With HISS, we obtain for Tl₂GaAl₂N₅ (I-4m2) a computed bandgap energy of 1.56 eV. Calculations on BaAu₂SiTe₃Se (P1) (+1.6% uniaxial strain along [100]) with LDA yield a computed bandgap energy of 0.86 eV. With PBEsol, we obtain for Ba4MgIn (P4/mmm) a computed bandgap energy of 0.00 eV. Calculations on Nb₃N (P-6m2) (on the lattice of Re3N) with r²SCAN yield a computed bandgap energy of 0.00 eV.